Crystal, System, Method, Remark, "V_O filling energy per ½Cl2 (charge 0 vacant, +1 occupied, εF at the CBM, negative if energy is released) [eV]", "V_O filling energy per ½Cl2 (charge +2 vacant, +1 occupied, εF at the CBM, negative if energy is released) [eV]"
O-site Cl dopant in a-InGaZnO4, site-averaged value, r2SCAN, a learned potential made the glass; not checked against measurements, -2.19, -1.89